Simulation summary

One He atom in hydrogenated amorphous silicon carbide (SiC:H) with 42% H (modelled as Si40C44H60) (at one cell's lowest site, centred 2.12 Å from the nearest atom of the undisturbed glass, closest contact He to H 2.13 Å) was studied in r2SCAN on r2SCAN+rVV10 geometries (remark: not checked against measurements; the glass is a bond-switching model), where its incorporation energy relative to the isolated gas species (negative if bound) equals 0.08 eV.
Within r2SCAN+rVV10 on r2SCAN geometries, an excess La atom in non-crystalline Ta2O5 (charge +3, Fermi level at mid-gap, mean over cells' lowest sites) (remark: not checked against measurements; a learned potential made the glass; the glass settled further in some cells) is found to have an insertion energy relative to bulk La of -8.00 eV and an insertion energy relative to an isolated La atom of -12.22 eV.
Within r²SCAN, an excess Cu atom in non-crystalline LaAlO3 (charge +1, Fermi level at mid-gap, mean over cells' lowest sites) (remark: not checked against measurements; a learned potential made the glass) is found to have an insertion energy relative to bulk Cu of 1.00 eV and an insertion energy relative to an isolated Cu atom of -2.90 eV.
Within r2SCAN+rVV10 on r2SCAN geometries, an excess Cd atom in non-crystalline Al2O3 (charge +1, Fermi level at mid-gap, mean over cells' lowest sites) (remark: not checked against measurements; a learned potential made the glass) is found to have an insertion energy relative to bulk Cd of 1.70 eV and an insertion energy relative to an isolated Cd atom of 0.37 eV.
One NO molecule in hydrogenated amorphous silicon carbonitride (SiCN:H) with 21% H (modelled as Si46N32C26H28) (at one cell's lowest site, centred 2.41 Å from the nearest atom of the undisturbed glass, closest contact O to H 2.35 Å) was studied in r2SCAN+rVV10 (remark: not checked against measurements; the glass is a bond-switching model; the search can miss sites where the gas takes an electron or reacts; for the intact gas, which may also react with the glass), where its incorporation energy relative to the isolated gas species (negative if bound) equals -0.37 eV and its zero-point energy (ZPE) contribution to the energy of solution equals 0.03 eV.
Within r²SCAN, an excess Pd atom in non-crystalline W2N (relaxed from the largest voids, mean over sites) (remark: not checked against measurements; a learned potential made the glass) is found to have an insertion energy relative to bulk Pd of 0.36 eV.
Interstitial Cl in PtAl2 (#225) (most stable site, Cl taken from Cl2 gas) was studied in RPBE on rescaled r2SCAN geometries (remark: not checked against measurements; a lower, broken-up form of the interstitial isn't counted), where its heat of solution without zero-point correction equals 2.52 eV and its solution energy with zero-point vibrational energy (ZPVE) evaluated at the r2SCAN level equals 2.54 eV.
One H2 molecule in glassy Si2N2O (at one cell's lowest site, centred 2.44 Å from the nearest atom of the undisturbed glass, closest contact H to O 2.21 Å) was studied in r2SCAN on r2SCAN+rVV10 geometries (remark: not checked against measurements; a learned potential made the glass), where its incorporation energy relative to the isolated gas species (negative if bound) equals 0.12 eV.
Within HSE06 on r2SCAN geometries, an excess Au atom in non-crystalline As2Se3 (charge +1, Fermi level at mid-gap, mean over cells' lowest sites) (remark: not checked against measurements; a learned potential made the glass; the guest binds to a flaw of the glass in some cells) is found to have an insertion energy relative to an isolated Au atom of -2.73 eV.
Within PBEsol on r2SCAN geometries, Li on Al's site in RuAl (Pm-3m) (rich limits set by the pure elements or spontaneous vacancies, ignoring other compounds) (remark: not checked against measurements) is found to have a dissolution energy of Li from bulk Li (Ru-rich) of 1.31 eV and a dissolution energy of Li from bulk Li (Al-rich) of 2.56 eV.
Interstitial Cl in NiAl (Pm-3m) (most stable site, Cl next to 2 Ni and 2 Al, Cl taken from Cl2 gas) was studied in r2SCAN+rVV10 on rescaled r2SCAN geometries (remark: not checked against measurements; the small cell strains the interstitial, raising its energy), where its heat of solution without zero-point correction equals 5.63 eV and its solution energy with zero-point vibrational energy (ZPVE) evaluated at the r2SCAN level equals 5.68 eV.
Within rev-vdW-DF2 on r2SCAN+rVV10 geometries, one N2 molecule in hydrogenated amorphous silicon nitride (a-SiN:H, 20 at.% H, Si44N62H26 supercell) (at one cell's lowest site, centred 2.23 Å from the nearest atom of the undisturbed glass, closest contact N to H 2.23 Å) (remark: not checked against measurements; the glass is a bond-switching model; for the intact gas, which may also react with the glass) is found to have an incorporation energy relative to the isolated gas species (negative if bound) of 0.19 eV.
Within optB86b-vdW on r2SCAN geometries, Ta on Si's site in TiSi2 (Fddd) (rich limits set by the pure elements or spontaneous vacancies, ignoring other compounds) (remark: not checked against measurements) is found to have a dissolution energy of Ta from bulk Ta (Ti-rich) of 0.70 eV and a dissolution energy of Ta from bulk Ta (Si-rich) of 1.52 eV.
Within r²SCAN, an extra Co atom in amorphous HfSiO4 (charge -1, Fermi level at mid-gap, mean over cells' lowest sites) (remark: not checked against measurements; a learned potential made the glass) is found to have an insertion energy relative to bulk Co of 3.66 eV and an insertion energy relative to an isolated Co atom of -0.97 eV.
Within r²SCAN, an interstitial Mo impurity in carbon-doped silicon oxide (SiCOH) with 2 CH3 per 3 Si (charge +2, Fermi level at mid-gap, mean over cells' lowest sites) (remark: not checked against measurements; the glass is a bond-switching model) is found to have an insertion energy relative to bulk Mo of 5.72 eV and an insertion energy relative to an isolated Mo atom of 0.11 eV.
K_i in a-SiCN:H ([H] = 39 at.%) (charge +1, Fermi level at mid-gap, mean over cells' lowest sites) was studied in r²SCAN (remark: not checked against measurements; the glass is a bond-switching model; the glass settled further in some cells), where its insertion energy relative to bulk K equals -0.76 eV and its insertion energy relative to an isolated K atom equals -1.60 eV.
an extra Al atom in amorphous Ta36Si14N50 (relaxed from the largest voids, mean over sites) was studied in PBEsol on r2SCAN geometries (remark: not checked against measurements; a learned potential made the glass; the glass settled further at some sites), where its insertion energy relative to bulk Al equals -0.78 eV.
Substitutional Al on the Si site in NiSi (#62) (rich limits set by the pure elements or spontaneous vacancies, ignoring other compounds) was studied in RPBE on r2SCAN geometries (remark: not checked against measurements), where its dissolution energy of Al from bulk Al (Ni-rich) equals -1.11 eV and its dissolution energy of Al from bulk Al (Si-rich) equals -0.18 eV.
One NH3 molecule in Si42C10O64 model of amorphous silicon oxycarbide containing 9 at.% carbon and no hydrogen (at one cell's lowest site, centred 2.42 Å from the nearest atom of the undisturbed glass, closest contact N to Si 2.03 Å) was studied in PBE0-D3(BJ) on r2SCAN+rVV10 geometries (remark: not checked against measurements; the glass is a bond-switching model; for the intact gas, which may also react with the glass), where its incorporation energy relative to the isolated gas species (negative if bound) equals -0.75 eV.
N trapped at a vacancy in Pd (Fm-3m) (N next to 5 Pd, including the vacancy's formation, N taken from N2 gas) was studied in PBEsol on rescaled r2SCAN geometries (remark: not checked against measurements; run without spin, though r2SCAN would give the crystal moments), where its heat of solution without zero-point correction equals 2.16 eV and its solution energy with zero-point vibrational energy (ZPVE) evaluated at the r2SCAN level equals 2.17 eV.
One NH3 molecule in densified glassy SiO2 (at one cell's lowest site, centred 1.84 Å from the nearest atom of the undisturbed glass, closest contact H to O 1.84 Å) was studied in PBE0-D3(BJ) on r2SCAN+rVV10 geometries (remark: not checked against measurements; the glass is a bond-switching model), where its incorporation energy relative to the isolated gas species (negative if bound) equals -0.66 eV.
One He atom in glassy Si3N4 (at one cell's lowest site, centred 2.38 Å from the nearest atom of the undisturbed glass, closest contact He to N 2.43 Å) was studied in r2SCAN+rVV10 (remark: not checked against measurements; a learned potential made the glass), where its incorporation energy relative to the isolated gas species (negative if bound) equals 0.28 eV and its zero-point energy (ZPE) contribution to the energy of solution equals 0.06 eV.
One NH3 molecule in organosilicate glass (SiCOH) with one methyl group to three Si (modelled as Si30C10O55H30) (at one cell's lowest site, centred 2.68 Å from the nearest atom of the undisturbed glass, closest contact H to H 2.51 Å) was studied in r2SCAN+rVV10 (remark: not checked against measurements; the glass is a bond-switching model), where its incorporation energy relative to the isolated gas species (negative if bound) equals -0.46 eV and its zero-point energy (ZPE) contribution to the energy of solution equals 0.06 eV.
a single La interstitial in amorphous SiOₓ, x = 1.5 (charge +2, Fermi level at mid-gap, mean over cells' lowest sites) was studied in PBEsol on r2SCAN geometries (remark: not checked against measurements; the glass is a bond-switching model; the glass settled further in some cells), where its insertion energy relative to bulk La equals 1.12 eV and its insertion energy relative to an isolated La atom equals -3.62 eV.
Within r²SCAN, an extra Mo atom in amorphous Cu50Ta50 (relaxed from the largest voids, mean over sites) (remark: not checked against measurements; a learned potential made the glass) is found to have an insertion energy relative to bulk Mo of 1.08 eV and a solution energy at the saddle point of the lowest-barrier hop, relative to bulk Mo of 2.05 eV.
Within r²SCAN, an excess Mo atom in non-crystalline Ru46W28N26 (relaxed from the largest voids, mean over sites) (remark: not checked against measurements; a learned potential made the glass) is found to have an insertion energy relative to bulk Mo of 0.27 eV.
Within PBEsol on r2SCAN geometries, substitutional Ru on the N site in Nb2N (#162) (the lowest of the inequivalent sites) (remark: not checked against measurements) is found to have a Ru impurity formation energy, referenced to bulk Ru and N2 of 7.28 eV.
Within r2SCAN+rVV10 on rescaled r2SCAN geometries, interstitial F in RhAl (#221) (most stable site, F next to 2 Al, F taken from HF with release of H2) (remark: not checked against measurements) is found to have a heat of solution without zero-point correction of 3.66 eV and a solution energy with zero-point vibrational energy (ZPVE) evaluated at the r2SCAN level of 3.61 eV.
Substitutional Ag on the Si site in WSi2 (#139) was studied in PBEsol on r2SCAN geometries (remark: not checked against measurements; may not be converged with the cell's size), where its solution energy of Ag relative to bulk Ag and bulk Si equals 2.70 eV.
Within HSE06 on r2SCAN geometries, an excess Sb atom in non-crystalline Si2N2O (charge +2, Fermi level at mid-gap, mean over cells' lowest sites) (remark: not checked against measurements; a learned potential made the glass; the guest binds to a flaw of the glass in some cells) is found to have an insertion energy relative to an isolated Sb atom of 1.48 eV.
O at a vacancy trap on the Ni sublattice of Ni2Si (#62) (the lowest of the inequivalent Ni sites, O next to 2 Si and 2 Ni, including the vacancy's formation, O taken from O2 gas, removed Ni referred to the pure element) was studied in RPBE on rescaled r2SCAN geometries (remark: not checked against measurements), where its heat of solution without zero-point correction equals 0.53 eV and its solution energy with zero-point vibrational energy (ZPVE) evaluated at the r2SCAN level equals 0.56 eV.
One CH4 molecule in amorphous carbon hydrogenated to 36 at.% H (model composition C96H54) (at one cell's lowest site, centred 2.63 Å from the nearest atom of the undisturbed glass, closest contact H to H 2.10 Å) was studied in r2SCAN+rVV10 (remark: not checked against measurements; the glass is a bond-switching model), where its incorporation energy relative to the isolated gas species (negative if bound) equals -0.31 eV and its zero-point energy (ZPE) contribution to the energy of solution equals 0.05 eV.